Computed values

When MoNiAl2 [P4mm, #99] is calculated with PBEsol, the min. optical phonon freq. at Γ (imag. as negative) is 123.0 cm⁻¹.
We ran PBEsol on RbAgSe [P6_3/mmc, #194] and found that its compression modulus is 32 GPa.
When Ge3C [R-3m, #166] is calculated with PBEsol, the min. optical phonon freq. at Γ (imag. as negative) is 52.49 cm⁻¹.
We ran PBEsol on BaSb2B2O7 [R32, #155] and found that its average electron effective mass is 0.63 m0.
When Rh2Cu3 [R-3m, #166] ((0001) biaxial strain, ε = +1.5%) is calculated with SG4, the volume is 12.7 Å^3/atom.
We ran PBEsol on HfRuTi2N2 [Pm, #6] and found that its resistivity ρ at 300 K is 73.9 μΩ cm.
We ran PBEsol on ScTiZr6Cu4 [I4mm, #107] and found that its mean density of states in a window of roughly ±0.4 eV centred on EF is 0.739 states/eV per atom.
When cesium hydrosulfide [P2_1/m, #11] ((010) biaxial strain, ε = -0.5%) is calculated with r2SCAN, the static dielectric constant is 6.4.